Compound, System, Method, Remark, Result
elementary step SiF3* + * → SiF2* + F* on C54-TiSi2(111) with Si termination, -, harmonic transition-state theory on RPBE//rev-vdW-DF2, -, "decadic logarithm of the forward rate coefficient in s⁻¹ at 200 °C 8.4; decadic logarithm of the forward rate coefficient in s⁻¹ at 300 °C 9.1; decadic logarithm of the forward rate coefficient in s⁻¹ at 400 °C 9.6; log10 of the reverse rate constant in s⁻¹ at 300 °C, per site at unit coverages 12.1"
TaH2(ads) → TaH(ads) + H(ads) on ε-TaN(10-11) (N termination), -, harmonic transition-state theory on r²SCAN+rVV10//rev-vdW-DF2, "the same calculation in rev-vdW-DF2 missed its lab check on barriers; no saddle, as the path falls straight to the products", "decadic logarithm of the forward rate coefficient in s⁻¹ at 200 °C 7.2; decadic logarithm of the forward rate coefficient in s⁻¹ at 300 °C 8.1; decadic logarithm of the forward rate coefficient in s⁻¹ at 400 °C 8.8; log10 of the reverse rate constant in s⁻¹ at 300 °C, per site at unit coverages 8.8"
"H-transfer step from adsorbed Rh(CH2CHCH2)(CO)2 to the Rh(211) surface, Rh(CH2CHCH2)(CO)2* → Rh(CH2CHCH)(CO)2* + H*", -, harmonic transition-state theory on optB88-vdW//rev-vdW-DF2, the same calculation in rev-vdW-DF2 missed its lab check on barriers, "decadic logarithm of the forward rate coefficient in s⁻¹ at 200 °C 9.3; decadic logarithm of the forward rate coefficient in s⁻¹ at 300 °C 9.9; decadic logarithm of the forward rate coefficient in s⁻¹ at 400 °C 10.4; log10 of the reverse rate constant in s⁻¹ at 300 °C, per site at unit coverages 8.4; log10 of the reactive sticking probability at 300 °C 0.0"
reaction Mo(N(CH3)2)* → Mo(CH3NCH2)* + H* on Mo(110), -, harmonic transition-state theory on RPBE//rev-vdW-DF2, -, "decadic logarithm of the forward rate coefficient in s⁻¹ at 200 °C 5.1; decadic logarithm of the forward rate coefficient in s⁻¹ at 300 °C 6.4; decadic logarithm of the forward rate coefficient in s⁻¹ at 400 °C 7.4; log10 of the reverse rate constant in s⁻¹ at 300 °C, per site at unit coverages 0.9"
"H-transfer step from adsorbed CH3C(C)CH to the Ru(10-15) surface, CH3C(C)CH* → CH3C(C)C* + H*", -, harmonic transition-state theory on RPBE//rev-vdW-DF2, -, "decadic logarithm of the forward rate coefficient in s⁻¹ at 200 °C 0.6; decadic logarithm of the forward rate coefficient in s⁻¹ at 300 °C 2.9; decadic logarithm of the forward rate coefficient in s⁻¹ at 400 °C 4.4; log10 of the reverse rate constant in s⁻¹ at 300 °C, per site at unit coverages 4.9"
the reaction CH2CH* → CH2* + CH* on Si-terminated hexagonal MoSi2(10-11), -, harmonic transition-state theory on r²SCAN+rVV10//rev-vdW-DF2, the same calculation in rev-vdW-DF2 missed its lab check on barriers, "decadic logarithm of the forward rate coefficient in s⁻¹ at 200 °C 2.5; decadic logarithm of the forward rate coefficient in s⁻¹ at 300 °C 4.3; decadic logarithm of the forward rate coefficient in s⁻¹ at 400 °C 5.6; log10 of the reverse rate constant in s⁻¹ at 300 °C, per site at unit coverages 1.3"
dissociation of adsorbed SiF3CH3 into adsorbed SiF2CH3 and an adsorbed F atom on Ni-terminated δ-Ni2Si(100) (axes b < a < c), -, harmonic transition-state theory on r²SCAN+rVV10//rev-vdW-DF2, the same calculation in rev-vdW-DF2 missed its lab check on barriers; the saddle is mainly another motion than the bond's breaking, "decadic logarithm of the forward rate coefficient in s⁻¹ at 200 °C 0.1; decadic logarithm of the forward rate coefficient in s⁻¹ at 300 °C 2.2; decadic logarithm of the forward rate coefficient in s⁻¹ at 400 °C 3.7; log10 of the reverse rate constant in s⁻¹ at 300 °C, per site at unit coverages 3.5; log10 of the reactive sticking probability at 300 °C -8.6"
surface reaction N2H4(ads) + F(ads) → NH2NH(ads) + HF(ads) on Ir(111) bearing 7.8 preadsorbed F per nm², in-plane cell area 1.03 nm², harmonic transition-state theory on r²SCAN+rVV10//rev-vdW-DF2, "the same calculation in rev-vdW-DF2 missed its lab check on clean surfaces' barriers; a lower minimum lies just before the saddle; may be too fast, as any rise to the separated fragments isn't counted", "log10 of the site-normalized forward rate constant in s⁻¹ at unit coverages, 200 °C 7.9; log10 of the site-normalized forward rate constant in s⁻¹ at unit coverages, 300 °C 8.8; log10 of the site-normalized forward rate constant in s⁻¹ at unit coverages, 400 °C 9.5"
the reaction C2H5* → C2H4* + H* on Al-terminated θ-CuAl2(001), -, harmonic transition-state theory on r²SCAN+rVV10//rev-vdW-DF2, the same calculation in rev-vdW-DF2 missed its lab check on barriers, "decadic logarithm of the forward rate coefficient in s⁻¹ at 200 °C -0.6; decadic logarithm of the forward rate coefficient in s⁻¹ at 300 °C 1.8; decadic logarithm of the forward rate coefficient in s⁻¹ at 400 °C 3.4; log10 of the reverse rate constant in s⁻¹ at 300 °C, per site at unit coverages 2.4"
reaction SiCl* → Cl* + Si* on Ru/Si-terminated CsCl-type RuSi(110), -, harmonic transition-state theory on r²SCAN+rVV10//rev-vdW-DF2, the same calculation in rev-vdW-DF2 missed its lab check on barriers, "decadic logarithm of the forward rate coefficient in s⁻¹ at 200 °C 2.2; decadic logarithm of the forward rate coefficient in s⁻¹ at 300 °C 4.0; decadic logarithm of the forward rate coefficient in s⁻¹ at 400 °C 5.2; log10 of the reverse rate constant in s⁻¹ at 300 °C, per site at unit coverages 11.1"
the reaction Al(C2H5)2* + ScBr3* → Al(C2H5)2Br* + ScBr2* on Al/Sc-terminated Al3Sc(111), -, harmonic transition-state theory on optB88-vdW//rev-vdW-DF2, the same calculation in rev-vdW-DF2 missed its lab check on barriers, "log10 of the site-normalized forward rate constant in s⁻¹ at unit coverages, 200 °C -0.5; log10 of the site-normalized forward rate constant in s⁻¹ at unit coverages, 300 °C 1.7; log10 of the site-normalized forward rate constant in s⁻¹ at unit coverages, 400 °C 3.3; log10 of the reverse rate constant in s⁻¹ at 300 °C, per site at unit coverages 8.5"
fragmentation of Ni(CH3N(CH3)CH2CHN(CH3)CH3)Cl2 into NiCl2 and CH3N(CH3)CH2CHN(CH3)CH3 (all adsorbed) on the silicon-terminated (111) facet of NiSi2, -, harmonic transition-state theory on rev-vdW-DF2, "this method missed its lab check on barriers; the path may rise further; only an estimate, as no saddle converged", "decadic logarithm of the forward rate coefficient in s⁻¹ at 200 °C 12.1; decadic logarithm of the forward rate coefficient in s⁻¹ at 300 °C 12.2; decadic logarithm of the forward rate coefficient in s⁻¹ at 400 °C 12.2; log10 of the reverse rate constant in s⁻¹ at 300 °C, per site at unit coverages -2.6"
splitting of Ti(C2H4)F3* into TiF3* and C2H4* on Al-terminated γ-TiAl(110), -, harmonic transition-state theory on optB88-vdW//rev-vdW-DF2, the same calculation in rev-vdW-DF2 missed its lab check on barriers, "decadic logarithm of the forward rate coefficient in s⁻¹ at 200 °C 4.6; decadic logarithm of the forward rate coefficient in s⁻¹ at 300 °C 6.1; decadic logarithm of the forward rate coefficient in s⁻¹ at 400 °C 7.1; log10 of the reverse rate constant in s⁻¹ at 300 °C, per site at unit coverages 12.7"
Ta(CH3O)2(ads) → Ta(CH3O)(ads) + CH3O(ads) on TaSi2(10-12) with Si termination, -, harmonic transition-state theory on r²SCAN+rVV10//rev-vdW-DF2, the same calculation in rev-vdW-DF2 missed its lab check on barriers, "decadic logarithm of the forward rate coefficient in s⁻¹ at 200 °C 11.3; decadic logarithm of the forward rate coefficient in s⁻¹ at 300 °C 11.5; decadic logarithm of the forward rate coefficient in s⁻¹ at 400 °C 11.7; log10 of the reverse rate constant in s⁻¹ at 300 °C, per site at unit coverages 9.5"
step in which adsorbed Al(CH3)2Cl and adsorbed TiCl4 react to give adsorbed Al(CH3)2Cl2 and adsorbed TiCl3 on Al-terminated Al3Ti(110), -, harmonic transition-state theory on rev-vdW-DF2, "this method missed its lab check on barriers; an adsorbate has partly split; close to its periodic image, so may depend on the cell's size", "log10 of the site-normalized forward rate constant in s⁻¹ at unit coverages, 200 °C 0.5; log10 of the site-normalized forward rate constant in s⁻¹ at unit coverages, 300 °C 2.5; log10 of the site-normalized forward rate constant in s⁻¹ at unit coverages, 400 °C 4.0"
the reaction SiHF2* → SiHF* + F* on Co/Si-terminated CoSi(100), -, harmonic transition-state theory on RPBE//rev-vdW-DF2, -, "decadic logarithm of the forward rate coefficient in s⁻¹ at 200 °C 5.2; decadic logarithm of the forward rate coefficient in s⁻¹ at 300 °C 6.5; decadic logarithm of the forward rate coefficient in s⁻¹ at 400 °C 7.4; log10 of the reverse rate constant in s⁻¹ at 300 °C, per site at unit coverages 10.8"
*Ti(NH3)I → *Ti(NH2)I + *H on the N/Ti-terminated TiN(100) facet, -, harmonic transition-state theory on RPBE//rev-vdW-DF2, -, "decadic logarithm of the forward rate coefficient in s⁻¹ at 200 °C 5.7; decadic logarithm of the forward rate coefficient in s⁻¹ at 300 °C 6.8; decadic logarithm of the forward rate coefficient in s⁻¹ at 400 °C 7.5; log10 of the reverse rate constant in s⁻¹ at 300 °C, per site at unit coverages 1.1"
the reaction AlH2* → AlH* + H* on Al/Ir-terminated IrAl(110), -, harmonic transition-state theory on RPBE//rev-vdW-DF2, a bond is so stretched that an adsorbate may be little more than its pieces, decadic logarithm of the forward rate coefficient in s⁻¹ at 200 °C 11.8; decadic logarithm of the forward rate coefficient in s⁻¹ at 300 °C 12.1; decadic logarithm of the forward rate coefficient in s⁻¹ at 400 °C 12.2
Cu(C2H4)(ads) → Cu(ads) + C2H4(ads) on Cu(111), -, harmonic transition-state theory on optB88-vdW//rev-vdW-DF2, the same calculation in rev-vdW-DF2 missed its lab check on barriers, "decadic logarithm of the forward rate coefficient in s⁻¹ at 200 °C 5.8; decadic logarithm of the forward rate coefficient in s⁻¹ at 300 °C 7.1; decadic logarithm of the forward rate coefficient in s⁻¹ at 400 °C 8.1; log10 of the reverse rate constant in s⁻¹ at 300 °C, per site at unit coverages 12.4"
SiH3SiH dissociation into SiH3 and SiH on the Si-terminated (011) surface of IrSi (lattice axes b < a < c), -, harmonic transition-state theory on rev-vdW-DF2, this method missed its lab check on barriers, "decadic logarithm of the forward rate coefficient in s⁻¹ at 200 °C 6.0; decadic logarithm of the forward rate coefficient in s⁻¹ at 300 °C 7.1; decadic logarithm of the forward rate coefficient in s⁻¹ at 400 °C 7.9; log10 of the reverse rate constant in s⁻¹ at 300 °C, per site at unit coverages 0.1"
H-elimination step cyclo[C(CH2CH3)CH2CH2CH2CH]* → cyclo[C(CH2CH3)CH2CH2CHCH]* + H* on an Ni(111) slab, -, harmonic transition-state theory on RPBE//rev-vdW-DF2, "the reactant is unbound in this method, so this means little", decadic logarithm of the forward rate coefficient in s⁻¹ at 200 °C 10.6; decadic logarithm of the forward rate coefficient in s⁻¹ at 300 °C 11.1; decadic logarithm of the forward rate coefficient in s⁻¹ at 400 °C 11.4
Al(C2H5)3* + CoCl2* → Al(C2H5)3Cl* + CoCl* step on the (110) surface of CoAl with mixed Al/Co termination, -, harmonic transition-state theory on RPBE//rev-vdW-DF2, "only an estimate, as no saddle converged", "log10 of the site-normalized forward rate constant in s⁻¹ at unit coverages, 200 °C 11.2; log10 of the site-normalized forward rate constant in s⁻¹ at unit coverages, 300 °C 11.3; log10 of the site-normalized forward rate constant in s⁻¹ at unit coverages, 400 °C 11.4"
reaction Al(C2H5)3* → Al(C2H5)2* + C2H5* on Al/Ni-terminated NiAl(110) precovered with 5.3 C2H5 per nm², in-plane cell area 0.94 nm², harmonic transition-state theory on RPBE//rev-vdW-DF2, "the layer rearranges into a lower form than its reference; an adsorbed state may be short-lived; counts from the reactant's rearranged layer; the top may be too high, as its layer is in a higher form than the reactant's; may be too fast, as any rise to the separated fragments isn't counted; the reactant is unbound in this method, so this means little", decadic logarithm of the forward rate coefficient in s⁻¹ at 200 °C -30.8; decadic logarithm of the forward rate coefficient in s⁻¹ at 300 °C -23.8; decadic logarithm of the forward rate coefficient in s⁻¹ at 400 °C -18.9
elementary step SiBr2Cl* + * → SiBr2* + Cl* on NbSi2(10-12) with Si termination, -, harmonic transition-state theory on r²SCAN+rVV10//rev-vdW-DF2, the same calculation in rev-vdW-DF2 missed its lab check on barriers, "decadic logarithm of the forward rate coefficient in s⁻¹ at 200 °C 9.9; decadic logarithm of the forward rate coefficient in s⁻¹ at 300 °C 10.3; decadic logarithm of the forward rate coefficient in s⁻¹ at 400 °C 10.6; log10 of the reverse rate constant in s⁻¹ at 300 °C, per site at unit coverages 6.7"
reaction WOF4* + Si* → WOF3* + SiF* on Si-terminated tetragonal WSi2(112), -, harmonic transition-state theory on r²SCAN+rVV10//rev-vdW-DF2, the same calculation in rev-vdW-DF2 missed its lab check on barriers, "log10 of the site-normalized forward rate constant in s⁻¹ at unit coverages, 200 °C 7.7; log10 of the site-normalized forward rate constant in s⁻¹ at unit coverages, 300 °C 8.5; log10 of the site-normalized forward rate constant in s⁻¹ at unit coverages, 400 °C 9.1"
step in which adsorbed CHC and adsorbed O react to give adsorbed C2 and adsorbed OH on Pt(111), -, harmonic transition-state theory on r²SCAN+rVV10//rev-vdW-DF2, the same calculation in rev-vdW-DF2 missed its lab check on barriers, "log10 of the site-normalized forward rate constant in s⁻¹ at unit coverages, 200 °C -3.1; log10 of the site-normalized forward rate constant in s⁻¹ at unit coverages, 300 °C -0.2; log10 of the site-normalized forward rate constant in s⁻¹ at unit coverages, 400 °C 1.8; log10 of the reverse rate constant in s⁻¹ at 300 °C, per site at unit coverages 7.2"
"SiHN(CH3)2(ads) → SiN(CH3)2(ads) + H(ads) on Si-terminated RhSi(011) (MnP type, axes b < a < c)", -, harmonic transition-state theory on rev-vdW-DF2, this method missed its lab check on barriers, "decadic logarithm of the forward rate coefficient in s⁻¹ at 200 °C 6.7; decadic logarithm of the forward rate coefficient in s⁻¹ at 300 °C 8.1; decadic logarithm of the forward rate coefficient in s⁻¹ at 400 °C 9.0; log10 of the reverse rate constant in s⁻¹ at 300 °C, per site at unit coverages 11.0"
*CNH2 → *CNH + *H on the Al/Rh-terminated RhAl(110) facet, -, harmonic transition-state theory on RPBE//rev-vdW-DF2, a much lower path may exist, "decadic logarithm of the forward rate coefficient in s⁻¹ at 200 °C 0.0; decadic logarithm of the forward rate coefficient in s⁻¹ at 300 °C 2.3; decadic logarithm of the forward rate coefficient in s⁻¹ at 400 °C 3.9; log10 of the reverse rate constant in s⁻¹ at 300 °C, per site at unit coverages -2.1"
elementary step AlHI* + * → AlI* + H* on Al3Ta(110) with Al termination, -, harmonic transition-state theory on RPBE//rev-vdW-DF2, -, decadic logarithm of the forward rate coefficient in s⁻¹ at 200 °C 6.5; decadic logarithm of the forward rate coefficient in s⁻¹ at 300 °C 7.7; decadic logarithm of the forward rate coefficient in s⁻¹ at 400 °C 8.6